Formula & Symmetry & Case & Functional & Result & experiment \\
\hline
Sc4Zn3Si & R-3m & - & r2SCAN & net moment 0.00 μB/atom & - \\
Sn4SbTe3 & I4/mmm, #139 & recoil-free γ-ray resonance absorption by tin-119 & r2SCAN+rVV10 & mean isomer shift against CaSnO3 or SnO2 3.17 mm/s & - \\
8H-ZnS & P63mc & - & r2SCAN & electron density of states mass 0.20 m_e; effective density of conduction states at 300 K 2.2e+18 per cm³; distance to the next conduction band 0.43 eV; hole mass 1.1 m_e; hole density of states mass 1.9 m_e; effective density of valence states at 300 K 6.5e+19 per cm³ & ZnS (wurtzite, P63mc): hole mass = 0.6 m_e \\
C2H8Br2CdN4S2 & Pnma, #62 & - & r2SCAN+rVV10 & volume 13.2 Å³/atom & - \\
Ba6RhF & C2/m & - & r2SCAN+rVV10 & net moment 0.11 μB/atom & - \\
SrCaGa2Sn2 & P63/mmc, #194 & - & r2SCAN & width of hyperbolic range 0.02 eV; mean interband ε2 from 800 to 2500 nm 15 & - \\
Y2Ru5ZnB2 & P4/mbm, #127 & - & r2SCAN & states at the Fermi level 0.85 per eV per atom & - \\
C3H6AuIN2S & P21/c, #14 & - & r2SCAN+rVV10 & energy of formation -0.15 eV/atom & - \\
Cu5Zn7Ga & Imm2 & - & r2SCAN & resistivity times mean free path along worst axis 21.7 ×10⁻¹⁶ Ω m² & - \\
Rb2KIrH6 & Fm-3m, #225 & - & r2SCAN shifted to the HSE06 gap & onset of direct absorption at 10 per μm 5.74 eV; direct absorption at 589 nm 0.00 per μm; efficiency of an ideal solar cell 0.5 μm thick by direct absorption 0.0 % & - \\
Cs4RbF6 & R-3c, #167 & - & r2SCAN & site moments (F) 0.16 μB & - \\
RhPS4 & P-1 & - & r2SCAN+rVV10 & nearest neighbours (P–S) 2.00 Å; nearest neighbours (Rh–S) 2.36 Å & - \\
V(SO4)F & P-1, #2 & - & r2SCAN+U & bulk modulus 58 GPa & - \\
Y2HfAg & P4/mmm & - & r2SCAN & unscreened plasma energy of free electrons 3.64 eV; least unscreened plasma energy over polarisations 3.14 eV; lowest plasmon 12.15 eV; plasmonic quality −ε1/ε2 at 633 nm 0.44; sunlight absorbed by an opaque piece 40 %; daylight through a 10 nm film 30 % & - \\
NiCu2Zn & C2/m & - & r2SCAN & unscreened plasma energy of free electrons 6.83 eV; least unscreened plasma energy over polarisations 5.95 eV; lowest plasmon 10.91 eV; plasmonic quality −ε1/ε2 at 633 nm 0.58; sunlight absorbed by an opaque piece 31 %; daylight through a 10 nm film 28 % & - \\
MnGa2SeS3 & P1, #1 & - & r2SCAN & electrons per atom (filled shells, Mn 3d) 5.3; band centre from the valence band top (filled shells, Mn 3d) -2.43 eV; electrons per atom (filled shells, Ga 4s) 1.0; band centre from the valence band top (filled shells, Ga 4s) -7.58 eV; electrons per atom (filled shells, Ga 4p) 1.7; electrons per atom (filled shells, Se 4p) 4.6 & - \\
CsK2Ag3P2 & R-3m, #166 & - & r2SCAN + spin-orbit coupling & valence spin splitting 0.00 meV; valence spin splitting coefficient α 0.00 eV Å; conduction spin splitting 0.00 meV; conduction spin splitting coefficient α 0.00 eV Å & - \\
Y2Ga6Al & P-3m1, #164 & - & r2SCAN & mean Bader charge (Y) 1.58 e; mean Bader charge (Ga) -0.72 e; mean Bader charge (Al) 1.19 e & - \\
CsGaSnS4 & P21/m, #11 & - & r2SCAN+rVV10 shifted to the HSE06 gap & refractive index at 589 nm (at 27° from c) 2.12; refractive index at 589 nm (along b) 2.13; refractive index at 589 nm (at 11° from a) 2.34 & - \\
calcium iridate (CaIrO3) & R-3, #148 & - & r2SCAN & nearest neighbours (Ir–O) 2.01 Å; nearest neighbours (Ca–O) 2.26 Å & - \\
K3LiU2Te6 & C2/m, #12 & - & r2SCAN+rVV10 & states at the Fermi level 0.21 per eV per atom & - \\
Sr3Ga2O5Cl2 & P212121, #19 & - & r2SCAN shifted to the HSE06 gap & refractive index at 589 nm (along a) 1.75; refractive index at 589 nm (along b) 1.76; refractive index at 589 nm (along c) 1.76 & - \\
Na2MgGeO4 & Pc, #7 & - & r2SCAN shifted to the HSE06 gap & refractive index at long wavelengths 1.59; electronic permittivity 2.53; refractive index at 589 nm 1.61; birefringence at long wavelengths 0.006; birefringence at 589 nm 0.007; Abbe number 46 & - \\
NiCrSe4 & C2/m, #12 & - & r2SCAN+rVV10 & nearest neighbours (Ni–Se) 2.39 Å; nearest neighbours (Cr–Se) 2.47 Å & - \\
Sr6Cu(CN2)2N3 & P21/c, #14 & - & r2SCAN & volume 17.4 Å³/atom & - \\
C6H10O5 & P21 & - & HSE06 & theoretical least direct gap 6.50 eV; theoretical band gap with spin-orbit coupling 6.42 eV & - \\
LuCu5 & F-43m, #216 & - & r2SCAN & unscreened plasma energy of free electrons 4.11 eV; lowest plasmon 9.73 eV; plasmonic quality −ε1/ε2 at 633 nm 0.21; sunlight absorbed by an opaque piece 34 %; daylight through a 10 nm film 25 %; mean interband ε2 from 800 to 2500 nm 41 & - \\
TaCrP4 & Cm, #8 & - & r2SCAN & volume 14.7 Å³/atom & - \\
NaPt2Se3 & P63mc, #186 & - & r2SCAN & elastic constant (C11) 96.2 GPa; elastic constant (C12) 35.6 GPa; elastic constant (C13) 21.1 GPa; elastic constant (C33) 34.1 GPa; elastic constant (C44) 9.0 GPa & - \\
BaMg2Si2 & P21/m & - & r2SCAN & colour CIELAB (L*) 74; colour CIELAB (a*) -1; colour CIELAB (b*) -5; colour CIELAB (C*) 5 & - \\
La3Au2O & C2/c, #15 & - & r2SCAN & electrons per atom (filled shells, La 5d) 2.0; band centre from the Fermi level (filled shells, La 5d) -2.52 eV; electrons per atom (filled shells, La 4f) 0.2; band centre from the Fermi level (filled shells, La 4f) -2.92 eV; electrons per atom (filled shells, Au 5d) 9.5; band centre from the Fermi level (filled shells, Au 5d) -4.89 eV & - \\
Nb6RuPd & I4/mmm & - & r2SCAN & plasma frequency 4.07 eV; rms Fermi velocity 3.55 ×10⁵ m/s; resistivity times mean free path 12.1 ×10⁻¹⁶ Ω m²; lowest plasma frequency 3.22 eV; highest plasma frequency 4.44 eV; resistivity times mean free path along best axis 10.5 ×10⁻¹⁶ Ω m² & - \\